DFT results

Mg3Zn3S4Te2 (space group P3m1)
functional: MACE-MPA-0 (machine-learned potential)
elastic stiffness coefficient c$_{44}$: 6.38 GPa
Poisson's ratio (Voigt–Reuss–Hill average): 0.374
v$_{L}$ (polycrystal): 4.059 km s⁻¹
transverse sound velocity v$_{t}$ of the polycrystalline aggregate: 1.823 km s⁻¹
Debye temperature (elastic): 209.2 K

AuAg$_{2}$SbTe$_{4}$ (space group I$\bar{4}$2m)
functional: PET-OMAD-S (machine-learned potential)
elastic stiffness coefficient c$_{44}$: 15.27 GPa
Poisson's ratio (Voigt–Reuss–Hill average): 0.403
v$_{L}$ (polycrystal): 3.029 km s⁻¹
transverse sound velocity v$_{t}$ of the polycrystalline aggregate: 1.224 km s⁻¹
Debye temperature (elastic): 130.0 K